crystal  symmetry  case  theory  result
titanium tin sulfide TiSnS4  Imma  -  LDA  atomic volume 20.4 A^3/atom
Ti3ReS8  Pmm2  on the lattice of Mo3ReS8  r²SCAN+D3(BJ)  DOS within ~0.4 eV of E_F 0.254 states/eV per atom
GeSi2O6  C2  +1.5% uniaxial strain along [001]  rigid-ion Morse (force field)  ΔE vs. the undeformed cell 0.714 meV/atom; uniaxial stress (+ tensile, − compressive) 1.104 GPa
LiScTe2  R-3m  -  PBEsol  mass per unit volume 5.103 g/cm³; average distance from each atom to its closest neighbor 2.915 Å; lattice parameter a 4.099 Å; length of lattice vector c 20.60 Å; mean distance between the scandium site and the 6 closest atoms 2.907 Å